HSE06+D3(BJ) run on C4Cl3CoO4Ge (R3), in the C4Cl3CoO4Si lattice finished: calculated smallest direct gap = 4.678 eV, G_H = 3.93 GPa, Young's modulus (Voigt–Reuss–Hill average) = 10.33 GPa, second-order elastic constant C11 = 15.15 GPa, second-order elastic constant C12 = 8.24 GPa, second-order elastic constant C13 = 2.97 GPa